DFT results

Q: What does DFT-r2SCAN give for Ca2LaTaO6 (Pc, no. 7)?
A: The G-modulus is 67 GPa and the modulus of elasticity in tension is 174 GPa.

Q: What does DD-r2SCANH give for Sc3AlO6 (Cmc2_1, no. 36)?
A: The calculated band gap Eg is 7.01 eV.

Q: What does DFT-r2SCAN give for Mg2GaPN4 (Pc, no. 7) (temperature: 300)?
A: The lattice thermal conductivity along the most conductive direction at 300 K (BTE, r2SCAN) is 43.65 W/(m K), the lattice contribution to the thermal conductivity at 300 K (directional average, single isotope per element, r2SCAN + BTE) is 42.05 W/(m K), the 4-phonon to total scattering rate ratio for heat-carrying modes (phonon BTE, r2SCAN, 300 K) is 1.8 %, the κ-weighted median phonon MFP (r2SCAN, BTE, 300 K) is 214.9 nm, the κph,a (300 K, r2SCAN BTE) is 41.15 W/(m K) and the lattice contribution to the thermal conductivity along b at 300 K (Boltzmann transport, r2SCAN meta-GGA) is 37.95 W/(m K).

Task: estimate the DFT-r2SCAN result for Zn4TeSe3 (R3m, no. 160).
Answer: G-modulus 29 GPa and modulus of elasticity in tension 74 GPa